Computed values

NbNi2B2 [Pmmn] by DFT (r2SCAN) (remark: the magnetic order is undecided) => magnetic moment 0.00 Bohr magnetons per atom